DFT results

vdW-DF-cx run on Cs2Ag3Cl in P-3m1 finished: density = 5.04 g/cm³, states at Fermi level = 0.28 per eV per atom
r²SCAN run on KAuSe in Pmma finished: energy of formation = -0.83 eV per atom
a symmetry test for polarity (on r2SCAN's structure) run on LiBe2BS4 in I-4, no. 82 finished: ideal switching field = 0.0 MV/cm
DD-r2SCANH with spin-orbit coupling run on Ba(NO2)I in Pnma, no. 62 finished: excess of the least direct gap over the band gap by DD-r2SCANH = 0.00 eV
r²SCAN run on YNbN2 in P63/mmc finished: volume = 12.2 Å³ per atom
r²SCAN run on magnesium copper germanide MgCuGe in F-43m, no. 216 finished: ratio of the second-greatest to the greatest of the three principal plasma energies = 1
r2SCAN+rVV10 run on tetradymite-type Sb2Te2Se in R-3m finished: mean electron mass = 0.12 electron masses
r²SCAN run on InGa2Se3 in Cm finished: hole mass in the lightest direction = 0.19 mₑ, hole mass in the heaviest direction = 2.43 mₑ, density-of-states mass of the holes = 1.14 mₑ, holes' distance to the next band at their edge = 1.13 eV, holes' least distance to the next band, among the states near their edge = 1.03 eV, distance from the holes' edge to the other spin's = 0.00 eV
r²SCAN run on Si2O(PO4)2 in I4/m, no. 87 finished: electronic permittivity = 2.22, lowest optical vibration = 149 cm⁻¹, highest vibration at Γ, with the longitudinal shift = 1284 cm⁻¹, polar coupling factor 1/ε∞ − 1/ε0 = 0.234
r2SCAN+rVV10 run on Rb3H2(OH) in Pm, no. 6 finished: energy of formation = -0.76 eV per atom
r²SCAN run on sodium lead lanthanum selenide Na3Pb2La3Se8 in C222, no. 21 finished: net moment = 0.00 μB per atom
r2SCAN+rVV10 run on rubidium dibromoiodide (RbIBr2) in I4/mcm, no. 140 finished: energy of formation = -1.01 eV per atom